{"formula": "La2Pt5Al3", "sg": "Ibam", "xc": "r2SCAN meta-GGA", "per-atom electron population of the occupied Al(3p) states": 2.0, "centre of gravity of the occupied Al 3p states with respect to the Fermi energy [eV]": -3.55}
{"formula": "LaYIrZn", "sg": "F-43m", "xc": "r2SCAN meta-GGA", "per-atom electron population of the occupied Ir(5d) states": 8.1, "centre of gravity of the occupied Ir 5d states with respect to the Fermi energy [eV]": -2.43, "per-atom electron population of the occupied Zn(3d) states": 9.9, "centre of gravity of the occupied Zn 3d states with respect to the Fermi energy [eV]": -7.55}
{"formula": "Ba4AgGa3", "sg": "Pmm2", "xc": "r2SCAN meta-GGA", "per-atom electron population of the occupied Ba(5p) states": 6.0, "centre of gravity of the occupied Ba 5p states with respect to the Fermi energy [eV]": -14.26, "per-atom electron population of the occupied Ag(4d) states": 9.8, "centre of gravity of the occupied Ag 4d states with respect to the Fermi energy [eV]": -5.04, "per-atom electron population of the occupied Ga(4s) states": 1.5, "centre of gravity of the occupied Ga 4s states with respect to the Fermi energy [eV]": -5.91}
{"formula": "Pd8CuSb2", "sg": "Immm", "xc": "r2SCAN meta-GGA", "per-atom electron population of the occupied Sb(5p) states": 3.2, "centre of gravity of the occupied Sb 5p states with respect to the Fermi energy [eV]": -4.73}